{"compound": "Ga5Al5BiSb7As2", "space_group": "P1", "method": "r2SCAN, on the structure from r2SCAN, of the electrons alone, at long wavelengths", "n_r2SCAN": 3.540, "birefringence calculated with r²SCAN": 0.032}
{"compound": "KInSb4", "space_group": "Pnma", "method": "r2SCAN, on the structure from HSEsol, of the electrons alone, at long wavelengths", "n_r2SCAN": 3.345, "birefringence calculated with r²SCAN": 0.561}